Calculated properties

Calculations on the reaction O-H* + Hf(OtBu)4 → O-Hf(OtBu)3* + tBuOH (Hf(OtBu)4 = tetrakis(tert-butoxo)hafnium) at a full inhibitor layer of bis(dimethylamino)dimethylsilane (bound by SiMe2(NMe2)2 + H* → SiC4H12N* + C2H7N; 1.7 per nm²) on amorphous HfO2 with 6.7 OH per nm² (1.19 nm² cell) with r2SCAN+rVV10 (remark: a surface atom is drawn up, over an unknown barrier; an unconfirmed saddle; one patch of a glass that a learned potential made) yield an atoms-in-molecules (AIM) charge of the reacting H atom at the transition state of 0.60 e and an atoms-in-molecules (AIM) charge of the reacting Hf atom at the transition state of 2.65 e.

With r2SCAN+rVV10, we obtain for the reaction OctPO3H2 → C8H18O3P* + H* (by O-H scission; OctPO3H2 = octylphosphonic acid) on Ru(0001) (clean surface) (1.57 nm² supercell) (remark: crowded by its periodic images) an atoms-in-molecules (AIM) charge of the reacting H atom at the transition state of 0.27 e.

With r2SCAN+rVV10, we obtain for the reaction N-H* + Hf(NMe2)4 → N-Hf(NMe2)3* + HNMe2 (Hf(NMe2)4 = tetrakis(dimethylamido)hafnium) at a full inhibitor layer of dichlorodimethylsilane (bound by SiMe2Cl2 + H* → SiC2H6Cl* + HCl; 2.6 per nm²) on amorphous Si3N4 with 4.3 NH2 and 4.3 NH per nm² (1.16 nm² cell) (remark: one patch of a glass that a learned potential made; the slab has a lower form) an atoms-in-molecules (AIM) charge of the reacting H atom at the transition state of 0.47 e and an atoms-in-molecules (AIM) charge of the reacting Hf atom at the transition state of 2.42 e.

Calculations on the reaction O-H* + ZrCp(NMe2)3 → O-Zr(NMe2)3* + CpH (first ligand exchange) on hydroxylated monoclinic ZrO2(-111), with 4.5 bridging OH per nm² (1.33 nm² cell) with r2SCAN+rVV10 (remark: the saddle covers only a later part of the step) yield a Bader partial charge of the reacting hydrogen atom at the transition state of 0.47 e and a Bader partial charge of the reacting zirconium atom at the transition state of 2.46 e.